hydroxylated anatase TiO2(001) surface (4.7 terminal OH/nm²), surface O atom (bonded to Ti; accepting an H bond from N, accepting an H bond from O; 0.2 Å below the adsorbate-free surface's top heavy atom) beside reacted SiMe2(NMe2)2 (turned into C6H19N2Si (with H from the slab, with no bond to the surface)), surface concentration Γ = 0.78 nm⁻² by r2SCAN+rVV10 (remark: the real surface's full reconstruction is left out; other products may be lower) -> bond length O-Ti 1.71 Å, hydrogen-bond length from H to its acceptor (accepted from O) 1.50 Å, hydrogen-bond length from H to its acceptor (accepted from N) 1.52 Å